Task: estimate the RPBE on r2SCAN geometries result for Li on Mo's site in MoC (P-6m2) (remark: not checked against measurements).
Answer: heat of solution of lithium (references: bulk Li and bulk Mo) 3.56 eV

Task: estimate the optB86b-vdW on r2SCAN geometries result for Cd substituting for Ti in TiN (Fm-3m) (rich limits set by the pure elements or spontaneous vacancies, ignoring other compounds) (remark: not checked against measurements).
Answer: defect formation energy of dissolved Cd, Ti-rich chemical potentials, bulk Cd reference 5.32 eV and defect formation energy of dissolved Cd, N-rich chemical potentials, bulk Cd reference 2.80 eV

Task: estimate the PBEsol on r2SCAN geometries result for Cd substituting for Al in Al3Ti (I4/mmm) (the lowest of the inequivalent sites, rich limits set by the pure elements or spontaneous vacancies, ignoring other compounds) (remark: not checked against measurements).
Answer: defect formation energy of dissolved Cd, Ti-rich chemical potentials, bulk Cd reference 0.45 eV and defect formation energy of dissolved Cd, Al-rich chemical potentials, bulk Cd reference 0.99 eV

Q: What does DFT (r2SCAN) give for Re substituting for Sc in ScAl3 (Pm-3m) (rich limits set by the pure elements or spontaneous vacancies, ignoring other compounds) (remark: not checked against measurements)?
A: The defect formation energy of dissolved Re, Al-rich chemical potentials, bulk Re reference is 0.59 eV and the defect formation energy of dissolved Re, Sc-rich chemical potentials, bulk Re reference is 2.56 eV.